Calculated properties

Calculations on As_Si (8-fold site) in BaPd6Si4 (P-6m2, hexagonal) (1 in 12) with GGA-PBEsol yield a substitution energy E_sub of 0.42 eV. With rVV10, we obtain for Al_W in 2H-WSe2 (1 in 8) a substitution energy E_sub of 2.24 eV. Calculations on Co_Pd in PdZn7 (Fm-3m, cubic) (1 in 4) with GGA-PBEsol (remark: doubtful) yield a substitution energy E_sub of 1.00 eV. Calculations on H_O (next to 1 Hf and 2 Zr) in HfZr2TiO8 (C2/m, monoclinic) (1 in 24) with GGA-PBEsol (remark: doubtful: the cell isn't fully relaxed) yield a substitution energy E_sub of 5.32 eV. With MACE-MPA-0 (machine-learned potential), we obtain for Ni substituting for Co (site 1 of 2) in RuCo2CuAl4 (P4/mmm) (1 in 8) a substitution energy E_sub of -0.22 eV. Calculations on Pb_Pt in A15 V3Pt (Pm-3n, cubic) (1 in 8) with HSE yield a substitution energy E_sub of 2.98 eV. With GGA-PBEsol, we obtain for a substitutional vanadium impurity at the Nb site in LaNb2Al4 (I4/mmm, tetragonal) (1 in 8) a substitution energy E_sub of 0.43 eV. With r2SCAN-L, we obtain for In substituting for Ag in Au3Ag2Bi3 (P63/mcm) (1 in 8) (remark: doubtful: it includes the strain energy of another functional's geometry) a substitution energy E_sub of -0.10 eV. Calculations on Pd_Rh in Fe5RhPt2 (I4/mmm, tetragonal) (1 in 4) with BEEF-vdW (remark: doubtful: it includes the strain energy of another functional's geometry) yield a substitution energy E_sub of 0.00 eV. Calculations on Re_Nb in WNbS4 (P-6m2, hexagonal) (1 in 4) with rev-vdW-DF2 yield a substitution energy E_sub of 0.64 eV. Calculations on Pd_Ni in ZrNi2Si2 (I4/mmm, tetragonal) (1 in 10) with SevenNet-l3i5 (machine-learned potential) yield a substitution energy E_sub of 0.29 eV. Calculations on Li_Au (next to 2 In and 4 Sn) in Au4InSn5 (C2/m, monoclinic) (1 in 20) with PET-OMat-S (machine-learned potential) yield a substitution energy E_sub of 0.11 eV. With MACE-MPA-0 (machine-learned potential), we obtain for Pt substituting for Cu in TiCo4Cu (F-43m) (1 in 4) a substitution energy E_sub of -1.16 eV. Calculations on Cd substituting for Al in Sr3Al2As4 (C2/c) (1 in 8) with HSE (remark: doubtful: it includes the strain energy of another functional's geometry) yield a substitution energy E_sub of 1.67 eV. Calculations on In substituting for Pd in PdCo3SiGe3 (Cm) (1 in 4) with r²SCAN yield a substitution energy E_sub of 1.75 eV. Calculations on P_Ge in Si2GeSn (Ama2, orthorhombic) (1 in 8) with DFT-LDA (remark: doubtful: it includes the strain energy of another functional's geometry) yield a substitution energy E_sub of 0.29 eV.